KCuMnCl₅ (potassium copper manganese chloride) (No. 15) by r²SCAN+U+rVV10 => magnetic transition temperature from mean-field theory (MFT) 303 K, Weiss temperature 303 K, width of the magnon spectrum 77 meV, stiffness constant D in the magnon dispersion E = Dq² 116 meV Å², magnetic exchange stiffness (Aex) 0.95 pJ/m
Ag9In2Sn (P4/mmm) by r2SCAN meta-GGA => interband contribution to ε2 at 0.5 eV 64, interband contribution to ε2 at 0.75 eV 34, interband contribution to ε2 at 1 eV 35, interband contribution to ε2 at 1.25 eV 24, interband contribution to ε2 at 1.5 eV 14, interband contribution to ε2 at 2 eV 5.2
Zr-Pt-Ag compound ZrPt₂Ag (No. 139) by r2SCAN meta-GGA => electric field gradient Vzz at Zr -3.80 ×10²¹ V/m², η of the EFG at Zr 0.00, unsigned quadrupole coupling constant (QCC) of Zr 16.2 MHz, highest ν_NQR(Zr) 4.86 MHz, electric field gradient Vzz at Ag -7.82 ×10²¹ V/m², η of the EFG at Ag 0.00
Y-Rh-Pt compound Y₂RhPt₉ (No. 123) by r2SCAN meta-GGA => μ0M 0.14 T, spin polarization ratio at the Fermi level -8 %
NaScVCl₆ (sodium scandium vanadium chloride) (No. 163) by r²SCAN+U => density of states effective mass for electrons 15 m₀, NC (300 K) 1.5e+21 cm^-3, energy of the next same-spin conduction band above the lowest conduction band 0.00 eV, E_CBM(opposite spin) − E_CBM 0.04 eV, effective mass of a hole (m*h) 22 m₀, DOS effective mass m*_DOS (holes) 18 m₀
LuScN₂ (lutetium scandium nitride) (No. 166) by r2SCAN meta-GGA => ΔEf -2.10 eV per atom
C₉H₈N₂O₆ (No. 2) by r²SCAN+rVV10 => pressure coefficient of the band gap dE_g/dP -87.2 meV/GPa, calculated band gap volume deformation potential 1.17 eV, calculated dE_g^dir/d ln V 1.02 eV, bulk modulus of elasticity 13.4 GPa
RbCaNpCl₆ (rubidium calcium neptunium chloride) (No. 163) by r²SCAN+rVV10 => density of states effective mass for electrons 17 m₀, NC (300 K) 1.8e+21 cm^-3, energy of the next same-spin conduction band above the lowest conduction band 0.00 eV, E_CBM(opposite spin) − E_CBM 0.77 eV, DOS effective mass m*_DOS (holes) 15 m₀, VB effective density of states at room temperature 1.5e+21 cm^-3
Sr₂GaPaO₆ (strontium gallium protactinium oxide) (No. 14) by r2SCAN meta-GGA => unsigned quadrupole coupling constant (QCC) of Ga 1.33 MHz, highest ν_NQR(Ga) 0.714 MHz, electric field gradient Vzz at Pa -6.10 ×10²¹ V/m², η of the EFG at Pa 0.90
yttrium monoselenide (No. 187) by HSE06 hybrid DFT => size of the largest magnetic moment inside any yttrium atomic sphere 0.34 μ_B
Fe-Rh-Pt compound FeRh₅Pt₂ (No. 139) by r2SCAN meta-GGA => ρλ product along the least favorable axis 14.4 ×10⁻¹⁶ Ω m²
Co-Zn compound CoZn₈ (No. 139) by r2SCAN meta-GGA => electric field gradient Vzz at Co 7.09 ×10²¹ V/m², η of the EFG at Co 0.02, unsigned quadrupole coupling constant (QCC) of Co 72.0 MHz, highest ν_NQR(Co) 15.4 MHz